{"formula": "the reaction CH3CH2CH3* → CH3CHCH3* + H* on Si/Ti-terminated Ti5Si3(0001)", "xc": "rev-vdW-DF2", "remark": "the program warned about an electronic state", "C-H separation at the saddle point for the dissociating bond [Å]": 1.50, "magnitude of the TS imaginary frequency with the slab atoms held fixed [1/cm]": 863, "ZPE(TS) − ZPE(reactant state) [eV]": -0.16}
{"formula": "splitting of chemisorbed CH3CNCH3 into adsorbed CH3NCCH2 and a hydrogen adatom on Al-terminated Ni2Al3(10-11)", "xc": "rev-vdW-DF2", "C-H separation at the saddle point for the dissociating bond [Å]": 1.70, "magnitude of the TS imaginary frequency with the slab atoms held fixed [1/cm]": 894, "Bader charge on the adsorbate in the transition state (net) [e]": -2.48, "ZPE(TS) − ZPE(reactant state) [eV]": -0.17}
{"formula": "reaction Ni(Me-amd)* → Ni(CH3NC(CH3)NCH2)* + H* on Ni/Si-terminated NiSi(010) (axes b < a < c)", "case": "Me-amd: N,N'-dimethylacetamidinate", "xc": "rev-vdW-DF2", "C-H separation at the saddle point for the dissociating bond [Å]": 1.67, "magnitude of the TS imaginary frequency with the slab atoms held fixed [1/cm]": 708, "Bader charge on the adsorbate in the transition state (net) [e]": -1.11, "ZPE(TS) − ZPE(reactant state) [eV]": -0.17}
{"formula": "CH2CHCH2* → CH2CCH2* + H* on Ni-precovered, Si-terminated NiSi2(111) (15.6 Ni/nm²)", "case": "periodic surface cell of 1.15 square nanometres", "xc": "rev-vdW-DF2", "C-H separation at the saddle point for the dissociating bond [Å]": 1.92, "magnitude of the TS imaginary frequency with the slab atoms held fixed [1/cm]": 427, "Bader charge on the adsorbate in the transition state (net) [e]": -0.47, "ZPE(TS) − ZPE(reactant state) [eV]": -0.17}
{"formula": "adsorbed CH3NH → adsorbed CH2NH + adsorbed H on θ-CuAl2(101) with Al/Cu termination", "xc": "rev-vdW-DF2", "C-H separation at the saddle point for the dissociating bond [Å]": 1.75, "magnitude of the TS imaginary frequency with the slab atoms held fixed [1/cm]": 671, "Bader charge on the adsorbate in the transition state (net) [e]": -0.79, "ZPE(TS) − ZPE(reactant state) [eV]": -0.19}
{"formula": "the reaction CH3N(CH2)CH3* → CH3N(CH)CH3* + H* on Al-terminated D023-ZrAl3(110)", "xc": "rev-vdW-DF2", "C-H separation at the saddle point for the dissociating bond [Å]": 1.72, "magnitude of the TS imaginary frequency with the slab atoms held fixed [1/cm]": 1016, "Bader charge on the adsorbate in the transition state (net) [e]": -1.59, "ZPE(TS) − ZPE(reactant state) [eV]": -0.20}
{"formula": "splitting of chemisorbed CH3NCH2 into adsorbed CH3NCH and a hydrogen adatom on Al-terminated NiAl(100)", "xc": "rev-vdW-DF2", "C-H separation at the saddle point for the dissociating bond [Å]": 1.56, "magnitude of the TS imaginary frequency with the slab atoms held fixed [1/cm]": 726, "Bader charge on the adsorbate in the transition state (net) [e]": -1.57, "ZPE(TS) − ZPE(reactant state) [eV]": -0.16}
{"formula": "reaction Rh(acac)(cod)* → Rh(CH3C(O)CHC(CH2)O)(cod)* + H* on Rh(211) precovered with 11.2 B per nm²", "case": "1.78 nm² cell, acac: acetylacetonate, cod: 1,5-cyclooctadiene", "xc": "rev-vdW-DF2", "remark": "the surface itself rearranges", "C-H separation at the saddle point for the dissociating bond [Å]": 1.53, "magnitude of the TS imaginary frequency with the slab atoms held fixed [1/cm]": 982, "Bader charge on the adsorbate in the transition state (net) [e]": -0.70, "ZPE(TS) − ZPE(reactant state) [eV]": -0.13}
{"formula": "the reaction Ir(CH2CHCH2)3* → Ir(CH2CHCH2)2(CH2CCH2)* + H* on Ir(211) precovered with 7.7 O per nm²", "case": "1.82 nm² cell", "xc": "rev-vdW-DF2", "C-H separation at the saddle point for the dissociating bond [Å]": 1.65, "magnitude of the TS imaginary frequency with the slab atoms held fixed [1/cm]": 526, "Bader charge on the adsorbate in the transition state (net) [e]": -0.02, "ZPE(TS) − ZPE(reactant state) [eV]": -0.27}
{"formula": "surface dissociation step C2H5* + * → C2H4* + H* on Hf/N-terminated HfN(100)", "xc": "rev-vdW-DF2", "C-H separation at the saddle point for the dissociating bond [Å]": 1.87, "magnitude of the TS imaginary frequency with the slab atoms held fixed [1/cm]": 493, "Bader charge on the adsorbate in the transition state (net) [e]": -0.62, "ZPE(TS) − ZPE(reactant state) [eV]": -0.14}
{"formula": "cleavage of CH3OH* into CH2OH* and H* on the (10-15) face of ruthenium predosed with 1.2 chd per square nanometre", "case": "1.69 nm² cell, chd: 1,3-cyclohexadiene", "xc": "rev-vdW-DF2", "C-H separation at the saddle point for the dissociating bond [Å]": 1.45, "magnitude of the TS imaginary frequency with the slab atoms held fixed [1/cm]": 859, "Bader charge on the adsorbate in the transition state (net) [e]": -0.14, "ZPE(TS) − ZPE(reactant state) [eV]": -0.17}
{"formula": "reaction Ti(CH3)2Cp2* → Ti(CH2)(CH3)Cp2* + H* on N/Ti-terminated TiN(100)", "xc": "rev-vdW-DF2", "C-H separation at the saddle point for the dissociating bond [Å]": 1.73, "magnitude of the TS imaginary frequency with the slab atoms held fixed [1/cm]": 91, "Bader charge on the adsorbate in the transition state (net) [e]": -0.21, "ZPE(TS) − ZPE(reactant state) [eV]": -0.09}
{"formula": "H loss from cyclo[C(CH2CH3)CH2CH2CH2CH2]* to the surface, giving cyclo[C(CH2CH3)CH2CH2CH2CH]* + H*, on Co/Si-terminated CoSi2(110)", "xc": "rev-vdW-DF2", "C-H separation at the saddle point for the dissociating bond [Å]": 1.50, "magnitude of the TS imaginary frequency with the slab atoms held fixed [1/cm]": 612, "Bader charge on the adsorbate in the transition state (net) [e]": -0.21, "ZPE(TS) − ZPE(reactant state) [eV]": -0.12}
{"formula": "reaction Ti(C6H6)2* → Ti(cyclo[CCHCHCHCHCH])(C6H6)* + H* on Si-terminated C54-TiSi2(111) precovered with 5.5 I per nm²", "case": "periodic surface cell of 1.82 square nanometres", "xc": "rev-vdW-DF2", "remark": "the barrier may be too low, as DFT didn't follow the whole path", "C-H separation at the saddle point for the dissociating bond [Å]": 1.55, "magnitude of the TS imaginary frequency with the slab atoms held fixed [1/cm]": 685, "Bader charge on the adsorbate in the transition state (net) [e]": 0.07, "ZPE(TS) − ZPE(reactant state) [eV]": -0.17}
{"formula": "surface dissociation step N(CH3)3* + * → CH3N(CH2)CH3* + H* on Al/Ru-terminated RuAl(110)", "xc": "rev-vdW-DF2", "C-H separation at the saddle point for the dissociating bond [Å]": 1.50, "magnitude of the TS imaginary frequency with the slab atoms held fixed [1/cm]": 915, "Bader charge on the adsorbate in the transition state (net) [e]": -0.12, "ZPE(TS) − ZPE(reactant state) [eV]": -0.16}
{"formula": "reaction Nb(Cp)* → Nb(cyclo[CCHCHCHCH])* + H* on Si-terminated NbSi2(10-12) precovered with 15.6 Si per nm²", "case": "periodic surface cell of 1.53 square nanometres", "xc": "rev-vdW-DF2", "remark": "the layer has a lower arrangement that the search missed; the saddle has no imaginary mode on a rigid slab; the surface itself rearranges; counts from the reactant's rearranged layer; the layer is metastable; the barrier may be too low, as DFT didn't follow the whole path; the saddle is mainly another motion than the bond's breaking", "C-H separation at the saddle point for the dissociating bond [Å]": 1.15, "Bader charge on the adsorbate in the transition state (net) [e]": 0.59, "ZPE(TS) − ZPE(reactant state) [eV]": -0.08}
{"formula": "*CH3CH2OH → *CH3CHOH + *H on CO*-precovered Mo(110), 10.7 CO* nm⁻²", "case": "periodic surface cell of 1.12 square nanometres", "xc": "rev-vdW-DF2", "C-H separation at the saddle point for the dissociating bond [Å]": 1.50, "magnitude of the TS imaginary frequency with the slab atoms held fixed [1/cm]": 962, "Bader charge on the adsorbate in the transition state (net) [e]": -0.18, "ZPE(TS) − ZPE(reactant state) [eV]": -0.18}
{"formula": "reaction cyclo[C(CHCH2)CHCHCHCH]* → cyclo[C(CCH2)CHCHCHCH]* + H* on Ni-terminated δ-Ni2Si(100) (axes b < a < c) precovered with 15.3 Si per nm²", "case": "periodic surface cell of 1.05 square nanometres", "xc": "rev-vdW-DF2", "remark": "the barrier may be too high, as the path starts above the reactants' lowest state", "C-H separation at the saddle point for the dissociating bond [Å]": 1.65, "magnitude of the TS imaginary frequency with the slab atoms held fixed [1/cm]": 431, "Bader charge on the adsorbate in the transition state (net) [e]": -2.15, "ZPE(TS) − ZPE(reactant state) [eV]": -0.17}
{"formula": "reaction CH4* → CH3* + H* on Si-terminated IrSi(011) (axes b < a < c) precovered with 8.9 CH3 per nm²", "case": "periodic surface cell of 1.57 square nanometres", "xc": "rev-vdW-DF2", "remark": "the layer has a lower arrangement that the search missed; counts from the reactant's rearranged layer; the top may be too high, as its layer is in a higher form than the reactant's", "C-H separation at the saddle point for the dissociating bond [Å]": 1.45, "magnitude of the TS imaginary frequency with the slab atoms held fixed [1/cm]": 710, "Bader charge on the adsorbate in the transition state (net) [e]": 0.00, "ZPE(TS) − ZPE(reactant state) [eV]": -0.07}
{"formula": "CH2N* → HCN* + H* on N-precovered, Si-terminated Mo3Si(110) (11.8 N/nm²)", "case": "periodic surface cell of 1.35 square nanometres", "xc": "rev-vdW-DF2", "remark": "the layer has a lower arrangement that the search missed; the surface itself rearranges; the layer rearranges into a lower form than its reference; may include a further rebuilding of the surface", "C-H separation at the saddle point for the dissociating bond [Å]": 1.95, "magnitude of the TS imaginary frequency with the slab atoms held fixed [1/cm]": 208, "Bader charge on the adsorbate in the transition state (net) [e]": -0.78, "ZPE(TS) − ZPE(reactant state) [eV]": -0.16}
{"formula": "H loss from cyclo[CCHCHCHCHCH]* to the surface, giving cyclo[CCCHCHCHCH]* + H*, on Pt(111)", "xc": "rev-vdW-DF2", "C-H separation at the saddle point for the dissociating bond [Å]": 1.45, "magnitude of the TS imaginary frequency with the slab atoms held fixed [1/cm]": 617, "Bader charge on the adsorbate in the transition state (net) [e]": 0.04, "ZPE(TS) − ZPE(reactant state) [eV]": -0.13}